DFT results

| Crystal | Space group | System | Theory | Remark | Result |
|---|---|---|---|---|---|
| SiHCl3* dissociation to SiCl3* + H* over Si-precovered, Si-terminated NiSi2(111) (15.6 adatoms/nm²) | - | slab area 1.15 × 10⁻¹⁴ cm² per cell | r2SCAN+rVV10//rev-vdW-DF2 | the same calculation in rev-vdW-DF2 missed its lab check on clean surfaces' barriers | activation barrier relative to the adsorbed reactant 0.78 eV; ETS relative to the gas-phase reactant 0.42 eV; ΔETS relative to the clean surface (gas-phase reference for both) 0.22 eV |
| initial complex formed between Mo(CH3O)Cl3 and CH3OH in the gas phase before protolytic cleavage to Mo(CH3O)2Cl2 and HCl | - | on the triplet surface | r2SCAN-D4//ωB97X-D3(BJ) | not checked against measurements | H(298 K) − ΣH(free reactants, 298 K) -86.3 kJ mol⁻¹ |
| O-site vacancy in 1:1 Sn:Zn amorphous oxide (cation atomic ratio) | - | mean across sites, EF at CBM, reservoir ½O2 | HSE06 | a learned potential made the glass; not checked against measurements | formation energy at charge +2 3.14 eV |
| O vacancy with added S near the amorphous HfO2/amorphous InGaZnO4 interface | - | 5.7 Å into the a-HfO2 from interface 1 | r2SCAN | one site in one model; shallow levels aren't counted; the passivant doesn't stay bonded at the defect; includes a wider rearrangement of the stack; a more oxidized form may be more stable | q for E_VBM ≤ EF ≤ E_CBM in a-InGaZnO4 6 e |
| cleavage of the Si–C bond in Si(OSiH3)(OH)2-CH3, a molecular model of low-k organosilicate glass, by aqueous HF + H3O⁺ | - | 3 extra explicit H2O, [preassociated etchant] = 1 M, associative mechanism | PBE0-D3(BJ)/SMD//B3LYP-D4 | this method missed its lab check | Gibbs free energy of the reactant complex relative to the separated reactants at 25 °C 21.0 kJ mol⁻¹; ΔG‡(TS1) vs. separated reactants (Si–F formation + H transfer, 25 °C) 55.2 kJ mol⁻¹; relative Gibbs energy of the intermediate adduct (25 °C, separated reactants taken as zero) 30.0 kJ mol⁻¹; ΔG‡ of TS2 for Si–C cleavage with 2 H transfers at 25 °C, measured from the separated reactants 158.7 kJ mol⁻¹; G(product complex) − G(separated reactants) at 25 °C -77.5 kJ mol⁻¹ |
| RuCp2 adsorbed on Pt(111), with a quarter layer of O in fcc hollows (2×2) | - | molecular adsorbate, areal density 0.94 nm⁻² | vdW-DF2 | not checked against measurements; partly dissociated, with a bond stretched by over 18%; a bond of the surface opens | adsorption energy (negative if bound) -0.43 eV |
| tetragonal Hf0.5Zr0.5O2:Sr,Nb (P42/nmc, 6.25% Sr and 12.5% Nb relative to all cations) | - | zero stress, one Hf13Zr13Nb4Sr2O64 special quasirandom structure (SQS) | r2SCAN | the same calculation in r2SCAN+rVV10 missed its lab check; the tetragonal cell is distorted, and is tetragonal only on average | direction-averaged clamped-strain static permittivity 38.0; minimum principal value of the static relative permittivity tensor at fixed strain 19.0; intermediate principal value of the clamped static dielectric tensor 42.6; highest principal component of the static clamped-strain permittivity 52.3 |
| pristine Ir(111) slab | - | band of the up-and-down vibration of H bonded to three Ir (one mode per cell) at the reacting site after the step SiHMe3 → SiMe3* + H*, computational cell 1.0 nm² in area | rev-vdW-DF2 | such values missed their lab check in r2SCAN+rVV10; the product may have lower forms | vibrational frequency in the harmonic approximation 1156 cm-1 |
| a-In–Ga–Zn–O with cation ratio In:Ga:Zn = 10:1:1 | - | In atom (neighbours O at 2.08, 2.10, 2.17, 2.19 and 2.23 Å; nearest metal Zn at 3.15 Å; 2.33 Å from the defect) at an O vacancy (charge +2; the missing O was bonded to 2 In and 1 Zn; nearest metals Zn at 1.9 Å, In at 2.2 Å, In at 2.3 Å, In at 3.2 Å and In at 3.5 Å) | r2SCAN | such values missed their lab check, which had only other elements; a learned potential made the glass | ¹¹⁵In quadrupolar coupling constant C_Q 220 MHz; electric-field-gradient (EFG) asymmetry η 0.32 |
| zinc-doped zinc blende BeO, 25 at.% on the cation sublattice | - | zero stress, one Be36Zn12O48 special quasirandom structure (SQS) | HSE06 on r2SCAN+rVV10 geometries | this method missed its lab check | calculated band gap (counting any defect levels) 5.7 eV |
| HfB2 | P6/mmm | fluorine diffusing interstitially | RPBE on rescaled r2SCAN geometries | not checked against measurements | migration barrier for 3D diffusion without ZPE correction 1.87 eV; energy barrier to diffusion in 3D with zero-point vibrational energy from r2SCAN 1.83 eV |
| Si–O bond cleavage in Si(OH)F2-OSiH3 (a cluster model of SiO2) by HF2⁻ in aqueous solution | - | 6 added explicit waters, c(etchant) = 1 mol/L, along the associative path | ωB97M-V/SMD//B3LYP-D4 | this method missed its lab check; the change with temperature is unreliable | maximum Gibbs energy rise from the reactants or any minimum to a later transition state at 80 °C 39.8 kJ mol⁻¹ |
| gas-phase protolysis MoHCp(CO)3 + N2H4 → Mo(NH2NH)Cp(CO)3 + H2 | - | - | PBE0-D3(BJ)//ωB97X-D3(BJ) | the same calculation in ωB97M-V missed its lab check on activation energies; part of the path wasn't followed, so the barrier may be higher | enthalpy of activation at 298 K (singlet pathway, from separated reactants) 234.4 kJ mol⁻¹ |
| NbOI2-type TiOF2 monolayer | - | relaxed from a polar initial structure | r2SCAN+rVV10 | not checked against measurements; the polar form is unstable; another form is lower than the polar one | min. Ti-O bond length (Ti CN 6) 1.68 Å; maximum Ti-O distance for Ti with 6 neighbors 2.05 Å; Ti-F distance for Ti with 6 neighbors 1.97 Å |
| Pb/1H-MoSe2 free-standing monolayer with one Se2 double vacancy, both Se atoms of a column removed (one Pb atom) | - | adsorption configuration, supercell of 79 atoms excluding the adatom | r2SCAN+rVV10 | - | highest occupied level relative to vacuum on the atom side -4.96 eV; LUMO energy relative to the vacuum level on the atom's side -4.31 eV |
| Si(100)-(2×1) with the dangling bond of every dimer atom saturated by one F | - | N atom (in C8H24N4Zr; bonded to 2 C and Zr, and to Si of the surface; one of 2 alike) of reacted Zr(NMe2)4 (split into C4H12F2N2Zr (with F2 from the slab, with no bond to the surface) and 2 × C2H6N (on Si)), adsorbed at a surface density of 0.85 × 10¹⁴ per cm² | r2SCAN ΔSCF on r2SCAN+rVV10 geometries | not checked against measurements; other products may be lower | ΔBE(N 1s) relative to N bound to 2 C and Zr in Zr(NMe2)4(g) 1.60 eV; N 1s initial-state CLS (vs. N bonded to 2 C and Zr in gas-phase TDMAZr) 3.04 eV; ΔBE_FS(N 1s) vs. N bonded to 2 C and Zr in gas-phase Zr(N(CH3)2)4 -1.44 eV |
| AlN (10-10) face with all top aluminum sites singly occupied by NH2 and all top nitrogen sites singly occupied by hydrogen | - | C atom (in C2H8AlN2; bonded to 2 H, C and Al) of the adsorbed product of the step N-AlEt2* + N2H4 → N-AlEt(NHNH2)* + C2H6 (earlier: AlEt3 monomer binds at N-H and loses Et as C2H6), adsorbed at a surface density of 1.08 × 10¹⁴ per cm² | r2SCAN ΔSCF on r2SCAN+rVV10 geometries | not checked against measurements; the product may have lower forms | XPS chemical shift of C 1s with respect to C bound to 2 H, C and Al in gaseous triethylaluminium -1.54 eV; initial-state C 1s binding-energy shift with respect to C bonded to 2 H, C and Al in the gas-phase AlEt3 molecule -0.37 eV; core-hole screening contribution to the C 1s BE shift, referenced to C bonded to 2 H, C and Al in gaseous Al(C2H5)3 -1.17 eV |
| Si dangling bond (backed by three O) with Al in place of the Si near the interface of SiO2 on Si0.75Ge0.25(110) strained to Si | - | 4.3 Å into the a-SiO2 from interface 2 | HSE06 | one site in one model; shallow levels aren't counted | equilibrium defect charge state across the full band gap of Si0.75Ge0.25 0.00 e |
| O interstitial in amorphous In-Ga-Zn-O (In:Ga:Zn = 2:1:2) | - | site stable as a peroxide at charge 0, O coordinated by Ga (2.12 Å) and In (2.23 Å), its partner O by Ga (1.94 Å) and Zn (1.97 Å) | r2SCAN | a learned potential made the glass; not checked against measurements, and a related check on crystals missed; one site in one model | (0/−2) thermodynamic transition level above the valence band edge 0.43 eV |
| substitutional hafnium on an tungsten site in a-W64B20N16 | - | averaged over sites | RPBE on r2SCAN geometries | not checked against measurements; a learned potential made the glass; some hops differ from the host atom's; sites were chosen for an easy hop of the host's atom | vacancy binding energy, Eb, with a neighbouring W vacancy (positive if attractive) 0.93 eV |
| the reaction CH3C(O)CHC(CH2)O* → CH2C(O)CHC(CH2)O* + H* on Sc/Si-terminated ScSi(010) (axes c < a < b) | - | - | r2SCAN+rVV10//rev-vdW-DF2 | the same calculation in rev-vdW-DF2 missed its lab check | activation barrier relative to the adsorbed reactant 0.84 eV |
| zinc-blende BP | F-43m | Br on P's site | HSE06 | - | shortest Br–B bond length, q = +1 2.15 Å; bromine displacement from the lattice site in the +1 charge state 0.03 Å; shortest Br–B bond length, q = 0 2.15 Å; bromine displacement from the lattice site in the 0 charge state 0.02 Å |
| polar o-phase HfO2 (Pca21, No. 29) with S at an anion-site fraction of 3.12% | - | unclamped Hf32O62S2 supercell, homogeneous polarization inversion that interconverts the polar and nonpolar layers | r2SCAN+rVV10 | not checked against measurements | barrier height for polarization switching 93.3 meV per formula unit; relative energy of the reversed state (initial state = 0, dopants not redistributed) 40.6 meV per formula unit; Ps = ΔP/2 along the c axis 54.9 μC cm⁻² |
| a-In–Ga–Zn–O with cation ratio In:Ga:Zn = 5:1:3 | - | Zn atom (bonded to 4 O; 3.36 Å from the defect) at interstitial H (charge -1; as H on metal; nearest metals In at 1.8 Å, In at 2.0 Å, Zn at 2.5 Å, Zn at 2.7 Å and In at 2.9 Å) | r2SCAN | not checked against measurements; a learned potential made the glass; usually not the lowest form at this charge; without the cell's charged background, about 0.2 eV higher per unit of positive charge; with the core hole its sign may differ | Zn 1s BE shift (initial state only) vs. mean Zn BE of the defect-free film -0.26 eV; initial-state ΔBE(Zn 1s) vs. the same atom without the defect -0.16 eV |